DFT results

r2SCAN predicts that MgCd2C3N6(010) in C2/m (thickness t = 15.5 Å) has a specific surface energy of 0.61 J/m^2. revTPSS gives tantalum replacing niobium in intermetallic TiNbCo6 in P4/mmm (substituted fraction x = 1/4) a DOS within ~0.4 eV of EF of 1.140 states/eV per atom. PW91 predicts that the (10-11) surface of CaZn2As2 in P-3m1 (9.7 Å film) has a valence band maximum below the vacuum level of 4.70 eV. SevenNet-0 (machine-learned potential) predicts that a neutral gallium interstitial in CuPt-type Ga2AsSb (28-atom supercell, referenced to the pure elements) has a defect formation enthalpy ΔHf of 1.39 eV. PBE predicts that SnGeO4 in Cmmm has an atomic volume of 11.2 Å^3/atom. PBE+D3(BJ) gives a sheet of In3Se2S in Cm (1 layer) (remark: doubtful) a valence band maximum below the vacuum level of 6.05 eV. r2SCAN predicts that a two-dimensional structure of In2SeTe (remark: doubtful) has a valence band maximum below the vacuum level of 5.70 eV. MACE-MPA-0 (machine-learned potential) predicts that lithium silver bismuth antimonide (Li8Ag4BiSb3) in P-43m has a frequency of the highest optical mode at Γ in the computed cell of 311.7 cm-1. LDA gives a neutral platinum monovacancy (next to 4 Ge and 4 Ti) in Ti2Pt2SiGe in P-4m2 (24-atom supercell, referenced to the pure elements) a defect formation enthalpy ΔHf of 3.15 eV. PBEsol predicts that a neutral oxygen monovacancy in MgO (magnesium oxide) (54-atom host supercell, Mg-rich regime) has a defect formation enthalpy ΔHf of 1.25 eV. PBE predicts that the (100) surface of Cd3SeTe2 in Imm2 (9.0 Å film) has a valence band maximum below the vacuum level of 5.38 eV. PBE predicts that MgSiN2 (magnesium silicon nitride) in R3m has an a of 3.098 angstrom, a c of 15.99 angstrom, a density of 3.013 g/cm³, a mean nearest-neighbour distance of 1.794 angstrom and a mean Si–neighbor distance (4 nearest neighbors) of 1.848 angstrom. Experiment gives MgSiN2 (Pna21) a density of 3140 kg/m³ (ceramic, 300 K). PBE predicts that calcium magnesium hydride (CaMgH4) in P2_1/m has a bulk modulus B0 of 41 GPa. Stillinger-Weber (force field) gives CdHg2Te3 in P3m1 an atomic volume of 33.8 Å^3/atom. r2SCAN+rVV10 gives Ni2GeSi(010) in Pmc2_1 (thickness t = 17.2 Å) (remark: doubtful: it includes the strain energy of another functional's geometry) a specific surface energy of 2.40 J/m^2. PBEsol gives Cu substituting for Mg in Mg3ZnO4 in Pm-3m (1 in 12) a ΔE_sub of 5.11 eV.